Computed values

[HISS] an N vacancy near the interface of Si3N4 on the polar faces of GaN, 1.4 Å into the GaN from interface 1, the Ga face, (0001), of GaN against Si3N4 (remark: one site in one model; a metastable level in HSE06; the same calculation in HSE06 missed its lab check): +3/+2 trap level above the GaN valence band edge = 0.94 eV, +2/+1 trap level above the GaN valence band edge = 0.78 eV, +1/0 trap level above the GaN valence band edge = 3.54 eV
[r2SCAN] near-interface V_O–H defect in the Al2O3/GaN(0001) stack, 1.1 Å into the amorphous Al2O3 from interface 1, the Ga face, (0001), of GaN against Al2O3 (remark: one site in one model; one charge is only metastable; includes a wider rearrangement of the stack; its depth differs with its charge; the same calculation in HSE06 missed its lab check): +1/-1 trap level above the GaN valence band edge = 2.76 eV, 0/-1 trap level above the GaN valence band edge = 2.40 eV
[r2SCAN] interstitial O near the interface of SiO2 on GaN(1-100), 0.5 Å into the amorphous SiO2 from interface 1, bonded to 2 Si at charge 0, bonded to 2 Si at charge -2 (remark: one site in one model; a metastable level in HSE06; the defect moves or rebonds away from this site; not converged with the cell's size; the same calculation in HSE06 missed its lab check): -1/-2 trap level above the GaN valence band edge = 1.96 eV
[HSE06] a Ga vacancy near the interface of pseudomorphic Al0.5Ga0.5N on GaN(0001), 6.2 Å into the GaN from interface 1, the Ga face, (0001), of GaN against Al0.5Ga0.5N, at a site bonded to 4 N (remark: one site in one model; a metastable level; a broken-symmetry spin state; this method missed its lab check): +1/0 trap level above the GaN valence band edge = 0.70 eV, CTL (+1/0) depth below the GaN CBM = 2.51 eV, +1/0 trap level above the Al0.5Ga0.5N valence band edge = 1.17 eV, CTL (+1/0) depth below the Al0.5Ga0.5N CBM = 2.98 eV